Formula, Symmetry, System, Method, Remark, Result
Sc2Ni2Zn, -, "(010) film, about 8 Å thick (on the ordered crystal's own axes), with Co for the outermost Ni", DFT (PBEsol), -, density of states within about 0.2 eV of the Fermi energy 0.778 states/eV per atom
orthorhombic MoRhTi3 (001), "Cmcm, orthorhombic", 8.8 Å film, HSE12s, -, density of states within about 0.2 eV of the Fermi energy 0.700 states/eV per atom
tetragonal In2Pt (101), "I4/mcm, tetragonal", 10.6 Å film, hybrid DFT (HSE06), doubtful, density of states within about 0.2 eV of the Fermi energy 0.376 states/eV per atom
hexagonal B4YZr (11-20), "P6/mmm, hexagonal", 9.6 Å film, hybrid DFT (HSE06), -, density of states within about 0.2 eV of the Fermi energy 0.256 states/eV per atom
Te4Ti, -, "(110) slab, about 14 Å thick, with Se for the outermost Te", hybrid DFT (HSE06), -, density of states within about 0.2 eV of the Fermi energy 0.151 states/eV per atom
AlNi2Pt6, -, "(001) slab, about 8 Å thick (on the ordered crystal's own axes), with Ir for the outermost Pt", DFT (r2SCAN), -, density of states within about 0.2 eV of the Fermi energy 1.117 states/eV per atom; spin polarisation near the Fermi level -44.33 %; maximum site-projected spin moment 0.907 μ_B
tetragonal AlRu2Ta3 (110), "P4/mmm, tetragonal", 4.2 Å film, vdW-DF-C09, -, density of states within about 0.2 eV of the Fermi energy 1.072 states/eV per atom
orthorhombic GaMgRu, "Amm2, orthorhombic", -, r2SCAN+SOC, -, density of states within about 0.2 eV of the Fermi energy 0.347 states/eV per atom
orthorhombic Mo3Nb2Ta (010), "Amm2, orthorhombic", 4.8 Å film, MS-B86bl, -, density of states within about 0.2 eV of the Fermi energy 0.875 states/eV per atom
monoclinic Hf2PdSi2, "C2/m, monoclinic", -, HISS, -, density of states within about 0.2 eV of the Fermi energy 0.288 states/eV per atom
Ba2Pt2In, C2/c, -, r2SCAN+D3(BJ)-ATM, -, density of states within about 0.2 eV of the Fermi energy 0.372 states/eV per atom
hexagonal MnNiSn (11-20), "P6_3/mmc, hexagonal", 8.6 Å film, rMS-RPBEl, -, density of states within about 0.2 eV of the Fermi energy 0.577 states/eV per atom; spin polarisation near the Fermi level -28.35 %; maximum site-projected spin moment 3.975 μ_B